a-ZrO2 on a-Al2O3, Zr atom (bonded to 5 O at 2.04 to 2.48 Å; 2.5 Å from the defect's centre; 2.0 Å into the amorphous ZrO2 from the interface) at an O vacancy (charge 0; 3.1 Å into the amorphous ZrO2 from the interface) in a stack | PBEsol ΔSCF on HSE06 geometries (remark: atoms' shifts narrowly missed their lab check; one small model of the interface; includes a wider rearrangement of the stack) | ΔEB(Zr 3d) relative to the same atom in the defect-free system -1.41 eV | Zr 3d core-level shift in the initial-state approximation, with respect to the same atom in the absence of the defect -0.74 eV | final-state (screening) contribution to the Zr 3d binding energy shift relative to the same atom in the defect-free structure -0.67 eV
m-Hf0.5Zr0.5O2 (P21/c), Hf16Zr16O64 SQS supercell, one configuration, matched to the polar phase's (011) plane at +3% biaxial strain, own lowest-energy orientation | DFT-PBEsol (remark: not checked against measurements) | calculated Eg 3.85 eV
TiAs2-type HfSb2, at the r2SCAN equilibrium geometry, lattice constants ordered c < a < b | r²SCAN + SOC | areal ballistic conductance for transport normal to the (111) plane 0.0880 ×10¹⁵ S/m²
4H-SiC, (B_C + F_C) complex, lowest formation energy configuration for each q | DD-r²SCAN (remark: its two charges lie on unlike sites or axes; not checked against measurements) | (2+/0) CTL above the VBM 1.58 eV | dε(+2/0)/dP, referenced to the VBM -1 meV/GPa | d[EC − ε(+2/0)]/dP 4 meV/GPa
clean Si(001)-2×1, with its top two layers of Ge, reaction Si2H6(g) → Si2H5* + H* (dissociative adsorption) at the two atoms of one dimer (bare Ge and bare Ge), 2.36 nm² cell | r²SCAN+rVV10 | length of the newly formed Si-Ge bond in the product 2.38 Å | length of the newly formed H-Ge bond in the product 1.54 Å
amorphous InGaZnO4 of low density (5.24 g/cm³), In atom (bonded to 6 O; 2.63 Å from the defect) at interstitial H (charge +1; as a hydroxyl; nearest metals In at 2.4 Å, In at 2.6 Å, Ga at 2.9 Å, Ga at 3.0 Å and Zn at 3.2 Å) | DFT-r2SCAN (remark: not checked against measurements; a learned potential made the glass; without the cell's charged background, about 0.2 eV higher per unit of positive charge; with the core hole its sign may differ) | initial-state In 1s core-level shift (CLS) from the mean In binding energy in the defect-free film 0.22 eV | initial-state indium 1s core-electron binding energy minus that of the same atom without the defect 0.19 eV
gas-phase DEA reaction InOF + e⁻ → InO + F⁻ | CCSD(T)//ωB97X-D3(BJ) (remark: not checked against measurements) | thermochemical onset at 0 K 0.77 eV
NbN (P-6m2), Mo migration by the vacancy mechanism, on Nb's site, paired with a vacancy of Nb | RPBE on r²SCAN geometries (remark: the same calculation in r2SCAN missed its lab check) | Q at fixed vacancy concentration 3.01 eV
amorphous TiO2 with 4.1 OH per nm², reaction MoO2Cl2 → MoO2Cl* + Cl*, 1.46 nm² cell | HSE06-D3(BJ)//r²SCAN+rVV10 (remark: not checked against measurements; one patch of a glass that a learned potential made) | reaction energy from the separated reactants to the adsorbed products -0.98 eV
a free-standing (100) film of 6 cation layers cut from monoclinic (P21/c) Hf0.5Zr0.5O2, Hf and Zr in alternate planes, bare | HSE06 on r²SCAN+rVV10 geometries (remark: not checked against measurements) | surface energy per unit area (mean of both faces) 1.72 J m-2 | relative energy ΔE referenced to monoclinic P21/c bulk 489.4 meV per cation | magnitude of the vacuum-level step across the film 0.00 eV
gaseous P(OMe), name: methoxophosphorus | PBE0-D3(BJ)//ωB97X-D3(BJ) (remark: not checked against measurements) | IP_vert 8.35 eV | IE_ad 8.03 eV | VEA 0.51 eV | adiabatic electron affinity 0.62 eV | vertical electron detachment energy of the anion 0.71 eV
SiH adsorbed on Si-terminated tetragonal WSi2(112), surface cell area 1.24 nm² | rev-vdW-DF2 (remark: the surface itself rearranges) | surface work function at 12.1 adsorbates/nm² 4.45 eV | mean Bader charge per adsorbate at 12.1 per nm² -0.01 e
the product complex of the gas-phase ligand exchange Ti(CH3CH(CH3)O)4 + AlH3 → TiH(CH3CH(CH3)O)3 + AlH2(CH3CH(CH3)O), singlet | PW6B95-D3(BJ)//ωB97X-D3(BJ) (remark: not checked against measurements) | relative enthalpy ΔH at 298 K (isolated reactants taken as zero) -171.1 kJ/mol
a single Cu adatom on Cu(100) under 3% of biaxial compression | r²SCAN+rVV10 | adatom–Cu bond length (shortest) at the lowest-barrier diffusion transition state 2.29 Å | height above the topmost atom of the clean surface at the saddle point of the lowest-barrier hop 1.86 Å | Bader charge in the transition state (TS) of the easiest hop 0.02 e | absolute Hirshfeld spin moment of the adatom at the saddle point of the easiest hop 0.00 Bohr magnetons
polycrystalline C54 TiSi2 interconnect line with a 1 nm nonconducting liner, trench twice as deep as wide, 295 K, diffuse walls, grain length a third of the conductor's width | PBEsol + a Boltzmann-Landauer line model (remark: not checked against measurements; some of the line model's inputs missed their lab checks) | resistance per length, 12 nm wide trench 3530 Ω/μm
α-quartz GeO2 (P3121, no. 152), (Vac_Ge + H_i) complex, lowest formation energy configuration for each q | DFT-HSE06 (remark: not checked against measurements) | minimum principal component of the elastic dipole tensor, charge state -1, Fermi level at the valence band maximum (positive for expansion) -11.3 eV | middle of the three eigenvalues of the elastic dipole P, charge state q = -1, Fermi level pinned at the VBM, P > 0 for expansion -1.6 eV | largest eigenvalue of the defect force-dipole tensor at charge -1, with the Fermi level at the valence band edge (positive when the defect expands the lattice) 6.7 eV
amorphous indium-zinc oxide (1:1 In:Zn), O atom (neighbours Zn at 1.92 Å (which has 4 O), In at 2.15 Å (5 O), In at 2.39 Å (6 O), In at 2.41 Å (6 O)), defect-free, melt-quenched sample 4 | r²SCAN ΔSCF (remark: not checked against measurements; a learned potential made the glass) | O 1s BE shift vs. mean O BE of the defect-free film -0.37 eV
gas-phase ion-pair formation e⁻ + BH(NMe2) → B(NMe2)⁺ + H⁻ + e⁻ | B2GP-PLYP-D3(BJ)//ωB97X-D3(BJ) (remark: not checked against measurements) | thermochemical onset at 0 K 10.71 eV
the aqueous reaction CH3C(O)OOH + Si(OH)3(SiH3) → CH3COOH + Si(OH)3(OSiH3), undissociated molecules at 1 mol/L in pure water, no explicit solvent | LC-ωPBE-D3(BJ)/SMD//B3LYP-D4 (remark: checked against only a few measurements) | ΔG_rxn at 25 °C -539.9 kJ/mol
InP:Sn (F-43m, N_Sn = 3.1×10²⁰ cm⁻³, 1.56% of In sites), neutral dopants in a periodic supercell, lattice constants fixed at the undoped r2SCAN+rVV10 values, without SOC | LAK on r²SCAN geometries (remark: not checked against measurements; one dopant per cell can't show mixed charge states) | number of free electrons per dopant atom 1
gaseous BCl2(NMe2), name: dichloro(dimethylamino)borane | B2GP-PLYP-D3(BJ)//ωB97X-D3(BJ) | IP_vert 9.61 eV
reaction Ru(OAc)2(g) + e⁻ → Ru(OAc)⁻(g) + OAc(g) | B2GP-PLYP-D3(BJ)//ωB97X-D3(BJ) (remark: not checked against measurements) | thermochemical onset at 0 K 3.49 eV
homogeneous gas reaction HfF4 + SiH3 → HfF3 + SiH3F (abstraction route) | ωB97M-V//ωB97X-D3(BJ) | Eckart tunnelling factor κ at 100 °C for the highest TS 1 | Eckart tunnelling factor κ at 200 °C for the highest TS 1 | Eckart tunnelling factor κ at 300 °C for the highest TS 1 | Eckart tunnelling factor κ at 400 °C for the highest TS 1
RuCpEt(CO)2 adsorbed on TiN(111), with a full layer of NH in the places of the next N, non-dissociative adsorption, θ = 1.08 nm⁻² | rev-vdW-DF2 (remark: not checked against measurements; an idealized termination) | E_ads (negative for stable adsorption) -0.62 eV
surface obtained by adding 4.0 H atoms per nm² to bare Ru(0001), recoil ejection of H from the surface, single trajectory, topmost H bonded to 3 Ru atoms of the slab and given 3.101 eV of kinetic energy along the outward normal, 0.76 nm² supercell, T = 0 K | r²SCAN molecular dynamics | change in potential energy ΔU at t = 2.28 fs 0.56 eV | change in potential energy ΔU at t = 4.98 fs 1.61 eV | change in potential energy ΔU at t = 8.82 fs 2.48 eV | change in potential energy ΔU at t = 13.66 fs 2.79 eV
gas-phase reaction e + TiH2F → TiH2⁺ + F + 2e with rearrangement of the fragment ion | PBE0-D3(BJ)//ωB97X-D3(BJ) (remark: not checked against measurements) | thermochemical onset at 0 K 13.02 eV
amorphous gallium-zinc oxide (2:1 Ga:Zn), Ga atom (bonded to 5 O at 1.86 to 2.20 Å), defect-free, melt-quenched sample 1 | DFT-r2SCAN (remark: such values missed their lab check; a learned potential made the glass) | ⁷¹Ga NMR quadrupolar coupling parameter C_Q -23.7 MHz | quadrupolar asymmetry parameter ηQ 0.73
hydroxylated monoclinic ZrO2(-111), with 2.3 terminal OH, 2.3 bridging OH and 2.3 H2O per nm², etch step *Zr + *OH + HF(g) → *Zr-F + H2O(g) (HF turning OH into H2O), 1.33 nm² surface cell | r²SCAN+rVV10 (remark: not checked against measurements; a better way to the gas may need less) | E_des of the gaseous product 1.20 eV
diamond cubic Si (Fd-3m), interstitial Hf, in its lowest form at each charge | DD-r²SCAN (remark: the spin is unsure) | relaxation volume ΔV_rel of the +1 charge state, Fermi energy at the valence band edge 14.0 Å^3 | relaxation volume in charge state +1 with the Fermi level at the conduction band minimum 11.3 Å^3 | dΔE_f/dε for (001) in-plane biaxial strain (positive in tension), q = +1, εF = 0 at the VBM -109 meV/% | strain coefficient of the formation energy for uniaxial stress along [110], tension positive, charge state q = +1, EF = VBM -51 meV/%
Ta- and N-doped o-HfO2 (Pca2₁), Ta on 3.12% of cation sites and N on 1.56% of anion sites, zero pressure, single Hf31TaO63N SQS realization, uniform (no nucleation or domain walls) switching via Pbcm with through-plane O displacement past the cations | r²SCAN+rVV10 | mean anion displacement between the two polarization states, relative to the cations 0.686 Å | mean effective charge of an anion over its switching displacement -2.04 e
AlH2F on Al-terminated RuAl(100) | optB88-vdW//rev-vdW-DF2 (remark: the same calculation in rev-vdW-DF2 missed its lab check on binding energies) | harmonic ΔG_ads at 200 °C, 10 Pa -1.03 eV | harmonic ΔG_ads at 300 °C, 10 Pa -0.76 eV | harmonic ΔG_ads at 400 °C, 10 Pa -0.50 eV
Pca2₁ Hf0.5Zr0.5O2 with Y on 6.25% and Ta on 6.25% of the cation sites, no applied stress, one SQS realization with cell contents Hf14Zr14Y2Ta2O64 | DFT-r2SCAN | tr(ε^S)/3 (static, relative) 24.3 | static dielectric tensor component ε11 at fixed strain, with 1 along the long axis a 21.0 | static dielectric tensor component ε22 at constant strain 26.7 | κ along the polar axis c (static, fixed strain) 25.2